[DFT-r2SCAN] Gd12Al16Hf3O48 in R-3: shear modulus = 90 GPa, Young's modulus = 229 GPa
[r2SCAN+rVV10] CsGaC7Sb2 in C2/m: shear modulus = 37 GPa, Young's modulus = 91 GPa
[r2SCAN+rVV10] RaZn3O4 in P2/c: shear modulus = 25 GPa, Young's modulus = 68 GPa
[DFT (LDA)] Ag9Mg5 in Cm, no. 8: shear modulus = 36 GPa, Young's modulus = 95 GPa
[r2SCAN+rVV10] Ag2Ca6Cs2Sb3Sn in P4mm, no. 99: shear modulus = 14 GPa, Young's modulus = 36 GPa
[DFT-r2SCAN] Cr2N6Sr5 in C2/c, no. 15: shear modulus = 40 GPa, Young's modulus = 104 GPa
[DFT-PBEsol] Mg5Pt6Tl in P4/mmm, no. 123: shear modulus = 49 GPa, Young's modulus = 130 GPa
[DFT-r2SCAN] Heusler AlCo2Ti: shear modulus = 123 GPa, Young's modulus = 299 GPa
[DFT-r2SCAN] Al3La3Lu2O12 in Ia-3d, no. 230: shear modulus = 76 GPa, Young's modulus = 194 GPa
[DFT-r2SCAN] Co3Ni4ZnGa4 in P3m1: shear modulus = 62 GPa, Young's modulus = 166 GPa
[DFT-r2SCAN] LaS6YZr2 in P2_1/m, no. 11: shear modulus = 43 GPa, Young's modulus = 110 GPa
[DFT-r2SCAN] AuCNbTa in R-3m, no. 166: shear modulus = 81 GPa, Young's modulus = 215 GPa
[DFT-r2SCAN] C2W3 in P6_3/mmc, no. 194: shear modulus = 157 GPa, Young's modulus = 412 GPa
[r2SCAN+U+rVV10] CuO4V in Imma, no. 74: shear modulus = 49 GPa, Young's modulus = 127 GPa
[DFT-r2SCAN] Hf4KNORbSb4 in P2/m, no. 10: shear modulus = 22 GPa, Young's modulus = 58 GPa
[DFT-r2SCAN] Hf12Re5Os4Ag5 in Cmmm: shear modulus = 87 GPa, Young's modulus = 224 GPa